{"formula": "InP3N4", "sg": "Cm", "xc": "SevenNet-0 (machine-learned potential)", "remark": "doubtful: it relaxed to a cell whose proportions differ from the given one's by over 8%; without LO-TO splitting", "maximum zone-center phonon frequency (no LO-TO splitting) [cm⁻¹]": 784}
{"formula": "NaAc2FeSe6", "sg": "Fm-3m", "xc": "DFT (PBEsol)", "remark": "without LO-TO splitting", "maximum zone-center phonon frequency (no LO-TO splitting) [cm⁻¹]": 316}
{"formula": "HfMnCoRh", "sg": "F-43m", "xc": "DFT (PBEsol)", "remark": "without LO-TO splitting", "maximum zone-center phonon frequency (no LO-TO splitting) [cm⁻¹]": 212}
{"formula": "MgAgGaSe3", "sg": "Cm", "xc": "PET-OMat-S+D3(BJ) (machine-learned potential)", "remark": "without LO-TO splitting", "maximum zone-center phonon frequency (no LO-TO splitting) [cm⁻¹]": 305}
{"formula": "HfAgF6", "sg": "R-3", "xc": "SevenNet-0 (machine-learned potential)", "remark": "without LO-TO splitting", "maximum zone-center phonon frequency (no LO-TO splitting) [cm⁻¹]": 614}
{"formula": "In4GeBi2Te", "sg": "I-42m", "xc": "DFT (PBEsol)", "remark": "without LO-TO splitting", "maximum zone-center phonon frequency (no LO-TO splitting) [cm⁻¹]": 214}
{"formula": "CdHgSSe", "sg": "P3m1", "case": "-2.4% (0001) biaxial strain", "xc": "DFT (PBEsol)", "remark": "without LO-TO splitting", "maximum zone-center phonon frequency (no LO-TO splitting) [cm⁻¹]": 263}
{"formula": "AgGa2S3Cl", "sg": "Cm", "xc": "PET-MAD-S 1.6 (machine-learned potential)", "remark": "without LO-TO splitting", "maximum zone-center phonon frequency (no LO-TO splitting) [cm⁻¹]": 367}
{"formula": "Cu2Al2SeTe3", "sg": "C2", "xc": "SevenNet-0 (machine-learned potential)", "remark": "without LO-TO splitting", "maximum zone-center phonon frequency (no LO-TO splitting) [cm⁻¹]": 323}
{"formula": "TiMoNi2Al4", "sg": "Pmm2", "xc": "DFT (PBEsol)", "remark": "without LO-TO splitting", "maximum zone-center phonon frequency (no LO-TO splitting) [cm⁻¹]": 392}
{"formula": "C4H10N2S4", "sg": "P21/c", "case": "P = 2 GPa", "xc": "rVV10", "remark": "without LO-TO splitting", "maximum zone-center phonon frequency (no LO-TO splitting) [cm⁻¹]": 3287}
{"formula": "CdAsP", "sg": "C2", "xc": "PET-MAD-S 1.6 (machine-learned potential)", "remark": "doubtful: it relaxed to a cell whose proportions differ from the given one's by over 8%; without LO-TO splitting", "maximum zone-center phonon frequency (no LO-TO splitting) [cm⁻¹]": 304}
{"formula": "ScInAl2N4", "sg": "P3m1", "case": "-3% uniaxial strain along [0001], other dimensions held", "xc": "DFT (PBEsol)", "remark": "without LO-TO splitting", "maximum zone-center phonon frequency (no LO-TO splitting) [cm⁻¹]": 806}
{"formula": "MgNbCu2", "sg": "Fm-3m", "xc": "DFT (PBEsol)", "remark": "without LO-TO splitting", "maximum zone-center phonon frequency (no LO-TO splitting) [cm⁻¹]": 300}
{"formula": "In2Au4SbP", "sg": "I4/mmm", "xc": "DFT (PBEsol)", "remark": "without LO-TO splitting", "maximum zone-center phonon frequency (no LO-TO splitting) [cm⁻¹]": 214}
{"formula": "TiSi", "sg": "Cmmm", "case": "[001] axis strained by +1.5%, remaining dimensions unchanged", "xc": "DFT (PBEsol)", "remark": "without LO-TO splitting", "maximum zone-center phonon frequency (no LO-TO splitting) [cm⁻¹]": 348}
{"formula": "TiMnCoPt", "sg": "Pmmm", "xc": "DFT (PBEsol)", "remark": "without LO-TO splitting", "maximum zone-center phonon frequency (no LO-TO splitting) [cm⁻¹]": 286}
{"formula": "Sc4NiPt2Pd", "sg": "R-3m", "xc": "MACE-MPA-0 (machine-learned potential)", "remark": "without LO-TO splitting", "maximum zone-center phonon frequency (no LO-TO splitting) [cm⁻¹]": 219}
{"formula": "Ni2Cu2Al3", "sg": "I4mm", "xc": "PET-OMat-S (machine-learned potential)", "remark": "without LO-TO splitting", "maximum zone-center phonon frequency (no LO-TO splitting) [cm⁻¹]": 337}
{"formula": "KRuF6", "sg": "R-3", "xc": "PET-OMat-S (machine-learned potential)", "remark": "without LO-TO splitting", "maximum zone-center phonon frequency (no LO-TO splitting) [cm⁻¹]": 621}
{"formula": "CuNiS2", "sg": "P63/mmc", "xc": "MACE-MPA-0 (machine-learned potential)", "remark": "without LO-TO splitting", "maximum zone-center phonon frequency (no LO-TO splitting) [cm⁻¹]": 412}
{"formula": "C9H6FeO8", "sg": "P-1", "case": "P = 1 GPa", "xc": "rVV10", "remark": "without LO-TO splitting", "maximum zone-center phonon frequency (no LO-TO splitting) [cm⁻¹]": 3119}
{"formula": "ScAl2Ga2N5", "sg": "Imm2", "xc": "r2SCAN meta-GGA", "remark": "without LO-TO splitting", "maximum zone-center phonon frequency (no LO-TO splitting) [cm⁻¹]": 802}
{"formula": "GaSeS", "sg": "Pmna", "xc": "PET-MAD-S 1.6 (machine-learned potential)", "remark": "without LO-TO splitting", "maximum zone-center phonon frequency (no LO-TO splitting) [cm⁻¹]": 401}